Computed values

* lanthanum scandium telluride LaScTe$_{3}$ (space group No. 156), in the LaAlTe$_{3}$ lattice: GW (G0W0 from PBE) theoretical smallest direct gap 2.012 eV
* Ti6Co16SiAs6 (space group Fm-3m): PBE lattice constant a 11.25 Å